Simulation summary

(0001) alpha-quartz GeO2 surface, d_slab = 5.6 Å by LDA → calculated lowest direct bandgap 2.212 eV [measured: bulk GeO2 (hexagonal, quartz type, P3121): band gap = 6.6 eV]
LaY [R3m, #160] by PET-OMAD-S (machine-learned potential) → V/N 32.6 Å³/atom
Li4I3Cl [Pm-3m] by GGA-PBE → bulk modulus K 21 GPa
(11-20) In3PAs2 surface [P3m1, #156], d_slab = 6.4 Å by HSEsol → E_vac − E_CBM 4.49 eV